{"compound": "rhombohedral Bi", "space_group": "R3̄m", "system": "(112̄0) slab, thickness t = 11.5 Å", "method": "DFT-LDA", "surface energy [J/m2]": 0.5, "experiment": "Bi (phase not stated): mean surface energy = 0.5 J/m² (513 K)"}